Q: What does r²SCAN + a Boltzmann size-effect model give for AlB2-type MgB2 (space group P6/mmm) ((11-20) top surface, current in that plane and perpendicular to [0001], single crystal with fully diffuse surfaces) (remark: not checked against measurements; its bulk resistivity comes from a calculation that missed its lab check)?
A: The resistivity at 295 K for a film thickness of 5 nm is 13.3 μΩ cm, the resistivity at 295 K for a film thickness of 10 nm is 10.3 μΩ cm and the resistivity at 295 K for a film thickness of 20 nm is 8.47 μΩ cm.

Task: estimate the r²SCAN + a Boltzmann size-effect model result for CsCl-type TiRe (averaged over orientations, single crystal with fully diffuse surfaces) (remark: not checked against measurements; its bulk resistivity comes from a calculation that missed its lab check).
Answer: resistivity at 295 K for a film thickness of 5 nm 12.6 μΩ cm, resistivity at 295 K for a film thickness of 10 nm 9.67 μΩ cm, resistivity at 295 K for a film thickness of 20 nm 8.07 μΩ cm and resistivity at 295 K for a film thickness of 50 nm 7.12 μΩ cm

Q: What does r²SCAN + a Boltzmann size-effect model give for D022-TiGa3 (space group I4/mmm, #139) ((100) top surface, current in that plane and perpendicular to [010], single crystal with fully diffuse surfaces) (remark: not checked against measurements; its bulk resistivity comes from a calculation that missed its lab check)?
A: The resistivity at 295 K for a film thickness of 5 nm is 25.4 μΩ cm, the resistivity at 295 K for a film thickness of 10 nm is 19.3 μΩ cm and the resistivity at 295 K for a film thickness of 20 nm is 16.0 μΩ cm.

Q: What does r²SCAN + a Boltzmann size-effect model give for Al6Re (space group Cmcm, #63) ((101) top surface, current in that plane and perpendicular to [010], single crystal with fully diffuse surfaces) (remark: not checked against measurements; its bulk resistivity comes from a calculation that missed its lab check)?
A: The resistivity at 295 K for a film thickness of 5 nm is 88.0 μΩ cm, the resistivity at 295 K for a film thickness of 10 nm is 73.6 μΩ cm and the resistivity at 295 K for a film thickness of 20 nm is 66.3 μΩ cm.

Task: estimate the r²SCAN + a Boltzmann size-effect model result for ScCu2Si2 (space group I4/mmm, #139) ((001) top surface, current in that plane and perpendicular to [100], single crystal with fully diffuse surfaces) (remark: not checked against measurements; its bulk resistivity comes from a calculation that missed its lab check).
Answer: resistivity at 295 K for a film thickness of 5 nm 18.9 μΩ cm, resistivity at 295 K for a film thickness of 10 nm 14.7 μΩ cm and resistivity at 295 K for a film thickness of 20 nm 12.1 μΩ cm

Q: What does r²SCAN + a Boltzmann size-effect model give for Ir ((111) top surface, current along [10-1], single crystal with fully diffuse surfaces)?
A: The resistivity at 295 K for a film thickness of 5 nm is 7.08 μΩ cm, the resistivity at 295 K for a film thickness of 10 nm is 5.97 μΩ cm and the resistivity at 295 K for a film thickness of 20 nm is 5.32 μΩ cm.

Task: estimate the r²SCAN + a Boltzmann size-effect model result for YNi2Si2 (space group I4/mmm) ((101) top surface, current in that plane and perpendicular to [010], single crystal with fully diffuse surfaces) (remark: not checked against measurements; its bulk resistivity comes from a calculation that missed its lab check).
Answer: resistivity at 295 K for a film thickness of 5 nm 21.8 μΩ cm, resistivity at 295 K for a film thickness of 10 nm 17.3 μΩ cm and resistivity at 295 K for a film thickness of 20 nm 15.1 μΩ cm

Q: What does r²SCAN + a Boltzmann size-effect model give for L12 ScIr3 (space group Pm-3m, #221) ((111) top surface, current in that plane and perpendicular to [10-1], single crystal with fully diffuse surfaces) (remark: not checked against measurements; its bulk resistivity comes from a calculation that missed its lab check)?
A: The resistivity at 295 K for a film thickness of 5 nm is 27.7 μΩ cm, the resistivity at 295 K for a film thickness of 10 nm is 24.4 μΩ cm and the resistivity at 295 K for a film thickness of 20 nm is 22.7 μΩ cm.